[GFN1-xTB (tight binding)] rhombohedral ordered Si0.5Ge0.5 in No. 160: mean atomic volume = 23.1 Å³/atom
[rev-vdW-DF2] H2CoO2 in P-3m1 (remark: doubtful: the average over energy may be far from the value at the Fermi level itself, and can even change the other way): electronic density of states near the Fermi level (within about 0.2 eV) = 0.918 states/eV per atom